First-principles data

| Crystal | Space group | Case | Method | Remark | WF [eV] |
|---|---|---|---|---|---|
| hexagonal CrRu2 | P63/mmc | (10-10) surface, 10.7 Å film | DFT-PBEsol | - | 4.3 |
| AuTiZn2 | - | (110) slab, about 9 Å thick | vdW-DF2 | - | 4.8 |
| Ti3W2Zn | - | (110) film, about 9 Å thick, with Zr for the outermost Ti | hybrid DFT (HSE06) | - | 4.3 |
| tetragonal CaGe6Mn4 | I-42m | (001) surface, 13.1 Å film | HSEsol | doubtful | 5.1 |
| hexagonal Ge2Pd6S | P-62m | (10-10) surface, 12.0 Å film | DFT (r2SCAN) | - | 4.7 |
| SrMgAl4 | P6/mmm | (10-10) surface, 12.0 Å film | hybrid DFT (HSE06) | - | 4.2 |
| W5Mo3 | P4/mmm | (110) surface, 8.9 Å film | DFT-PBEsol | - | 4.8 |
| CaPdAgSi2 | - | (100) film, about 10 Å thick | DFT (r2SCAN) | - | 4.1 |
| TiHf2NbO8 | Cmmm | (100) surface, 10.1 Å film | DFT-PBEsol | - | 5.0 |
| hexagonal Fe3Mn | P63/mmc | (0001) surface, 5.8 Å film | DFT (r2SCAN) | - | 4.6 |
| Y2Pt3Cu | P63/mmc | (10-10) surface, 4.7 Å film | r2SCAN+SOC | - | 3.6 |
| monoclinic InLa8Mg2 | C2/m | (001) surface, 7.6 Å film | r2SCAN+SOC | - | 2.9 |
| cubic InPdRhY | F-43m | (110) surface, 9.4 Å film | r2SCAN+D3(BJ)-ATM+SOC | - | 3.6 |
| cubic CaPt2Y | Fm-3m | (110) surface, 7.3 Å film | r2SCAN+SOC | - | 3.2 |
| tetragonal IrNi3 | P4/mmm | (110) surface, 5.5 Å film | DFT-PBEsol | - | 5.2 |
| hexagonal GaHf6P2 | P-62m | (10-10) surface, 6.2 Å film | hybrid DFT (HSE06) | - | 3.8 |